Calculated properties

| formula | space group | system | method | result |
|---|---|---|---|---|
| Sn2SeS | Pmc21 | - | optB86b-vdW | calculated bandgap 0.6 eV |
| MoNiO4 | No. 13 | - | r2SCAN+U+rVV10 | net magnetization 0.0 μB/atom |
| CGa2Mo2 | No. 194 | - | DFT (r2SCAN) | E_form -0.2 eV/atom |
| AlCuHg2Se4 | No. 82 | - | r2SCAN+rVV10 | B0 63 GPa |
| LiNiO6ScW | No. 146 | - | hybrid DFT (HSE06) | net magnetization 0.0 μB/atom |
| Heusler Co2MnTi | - | - | DFT (r2SCAN) | elastic shear modulus 97 GPa; Young's modulus 243 GPa |
| Nb3S3Se | No. 11 | - | r2SCAN+rVV10 | cell volume per atom 20 Å³/atom |
| Ba2O8Pt3 | No. 12 | (100)-oriented surface | DFT (r2SCAN) | surface energy σ 0.6 J/m^2 |